DFT results

Cs3SO4F [#215] was studied in PBEsol+D3, where its volume equals 22.2 Å³ per atom.
Zr2TiAg3 [P4/mmm] (on the lattice of Zr2TiZn3) was studied in WC, where its density of states within about 0.2 eV of the Fermi level equals 1.185 states/eV per atom, its spin polarisation near the Fermi level equals 3.98 % and its largest spin moment on one atom equals 0.723 μB.
CoWSb2 [#194] was studied in PET-OMat-S (machine-learned potential), where its lowest optical phonon at the zone centre (negative if imaginary) equals 77.75 cm⁻¹.
Within r2SCAN+D3(BJ), C22H18N2O2S4 [#14] is found to have a lowest optical phonon at the zone centre (negative if imaginary) of 24.95 cm⁻¹.